Simulation summary

Task: estimate the HSE06 at r2SCAN's lattice result for a Be–Te defect pair (BeGa–TeSb) in cubic GaSb (charge state 0, C_3v symmetry).
Answer: mean Be–Sb distance over 3 neighbors of the defect Be atom in a 64-site cell with one k-point 2.474 Å